DFT results

monoclinic ScInNb₂S₈ (P2) by HSE06 hybrid DFT → calculated E_g 0.85 eV
NaCl-type magnesium telluride, (111) in-plane biaxial strain of +4.5%, no out-of-plane cell relaxation by WC+SOC → calculated E_g 0.00 eV [measured: unstrained MgTe (zincblende, F-43m): band gap 3.4 eV (direct, low temperature)]
tetragonal Ta₂WMo (P4mm) by SCAN → calculated E_g 0.00 eV
monoclinic Zn₃CdS₂Se₂ (Cm) by rev-vdW-DF2 → calculated E_g 1.09 eV
orthorhombic BaPdAgSnGe (Imm2) by HSE06 hybrid DFT → calculated E_g 0.00 eV
Zr2TiS5Se (Cm) by HSE06 hybrid DFT → calculated E_g 1.19 eV
tetragonal Cs₂TlTaSe₄ (I4̄2m) by r2SCAN meta-GGA → calculated E_g 2.70 eV
Hg5S2Se2Te (R3m) by r2SCAN meta-GGA → calculated E_g 0.00 eV